oxygen vacancy near the a-SiO2/a-InGaZnO4 interface (model 2), 1.8 Å into the amorphous SiO2 from interface 1, total charge 0, reaction: Si-Si + NH3 → Si-NH2 + H-Si | r²SCAN+rVV10 (remark: one path at one site in one model; may include a change elsewhere in the stack; not checked against measurements) | energy change from the isolated neutral site and gaseous NH3 to the initial state -0.39 eV | energy of the final state with respect to the neutral site plus free NH3 -2.54 eV
regular Ga-O bond near the a-Al2O3/a-In3GaZn2O8 interface, 0.4 Å into the amorphous Al2O3 from interface 1, total charge 0, reaction: Ga-O + NH3 → Ga-NH2 + H-O | HISS (remark: one path at one site in one model; not checked against measurements) | energy change from the isolated neutral site and gaseous NH3 to the initial state 0.22 eV
a regular Si-Si bond near the interface of nitrided SiO2 on Si(001), 1.2 Å into the Si from interface 1, total charge 0, reaction: Si-Si + NH3 → Si-NH2 + H-Si | HSE06 hybrid DFT (remark: one path at one site in one model; not checked against measurements) | energy change from the isolated neutral site and gaseous NH3 to the initial state 0.22 eV | ETS relative to neutral site + NH3(g) 2.36 eV | energy of the final state with respect to the neutral site plus free NH3 0.94 eV